When the mean spectrum of 64 random O atoms in amorphous InGaZnO4 generated with a cooling rate of 270 K/ps (no defects present, broadening width 1 eV, energy scale anchored to the peak measured in ZnO) is calculated with r²SCAN with a full core hole (remark: not checked against measurements; a learned potential made the glass), the height of the only peak in the O K-edge absorption cross-section is 0.94 Mb.